GGA-PBEsol predicts that Y2Sc2AlN5 (R3m) (+2% uniaxial strain along [1-100]) has an energy relative to the unstrained cell of 4.053 meV/atom and a uniaxial stress, positive in tension of 5.371 GPa.

GGA-PBEsol gives CdZnSeTe (Pmm2) (under biaxial strain of +3% in the (001) plane, other dimensions fixed) a theoretical band gap of 0.4 eV.